Formula, Space group, Method, Remark, Result
ordered Cd0.2Hg0.6Mg0.2Se, #20, DFT-r2SCAN, -, formation energy -0.58 eV/atom
S2TeY2, #71, rev-vdW-DF2, -, calculated band gap E_g 1.71 eV
Cu2LuO2ScSe2, #99, DFT-PBEsol, doubtful, "⟨ε_∞⟩ 9.656; n_avg (long-wavelength limit, mean over directions) 3.107"
RhNiCu3Al5, P4mm, SevenNet-0 (machine-learned potential), doubtful: it relaxed to a cell whose proportions differ from the given one's by over 8%, volume 13.2 Å³ per atom